Calculated properties

Calculations on a Ba-for-La substitution (Ba_{La}) in LaIn3 in Pm-3m, cubic (on 1 of 8 sublattice sites) with DFT (PBE) yield a substitutional energy of 1.04 eV.

Calculations on a neutral Zn vacancy (V_{Zn}) (site 1 of 3) in MgZn5Se6 in Pmm2, orthorhombic (24-atom host supercell, chemical potentials taken from the elemental phases) with r2SCAN meta-GGA yield a formation energy E_f of 3.87 eV.

With PBE+D3(BJ), we obtain for a 2D form of HfZrTaSe6 in Cm, monoclinic (2 monolayers) a cleavage energy of 0.53 J/m².

With r2SCAN+D3(BJ), we obtain for Ta substituting for Hf (site 3 of 4) in Hf4S2Se3Te3 in P3m1 (1 in 12) a substitutional energy of 2.14 eV.